Formula; Case; Functional; Remark; Bond distance R(Si–H) [Å]; d_min(Si–Si) [Å]; Length of the longest silicon–silicon bond [Å]; Si(surface)-Ge(adsorbate) bond distance [Å]
(OH + H)/Si(100)-(2×1) (one pair per dimer, all OH on one side of the row); "surface Si atom (bonded to H and 2 Si, and to Ge of the adsorbate; 1.5 Å below the adsorbate-free surface's top heavy atom) beside reacted GeCl4 (split into Cl3Ge (on Si) and Cl (on Si)), surface coverage 0.85 nm⁻²"; r2SCAN+rVV10; "the surface is metastable, as it has a lower form; includes a rearrangement of the slab; other products may be lower"; 1.50; 2.34; 2.35; 2.40